Ba5In4Te4Se7 (space group Imm2, orthorhombic) by r2SCAN+rVV10 => average QTAIM charge of Ba 1.46 e, average QTAIM charge of In 0.96 e, average QTAIM charge of Te -0.81 e, average QTAIM charge of Se -1.13 e
Y3CoAu (space group C2/m, monoclinic) by DFT-r2SCAN => average QTAIM charge of Y 1.36 e, average QTAIM charge of Co -2.07 e, average QTAIM charge of Au -2.01 e
YIrB (space group P-6m2) by DFT-r2SCAN => average QTAIM charge of Y 1.76 e, average QTAIM charge of Ir -1.63 e, average QTAIM charge of B -0.13 e
Li2HgSnSe4 (space group I-42m, tetragonal) by r2SCAN+rVV10 => average QTAIM charge of Li 0.88 e, average QTAIM charge of Hg 0.44 e, average QTAIM charge of Sn 1.32 e, average QTAIM charge of Se -0.88 e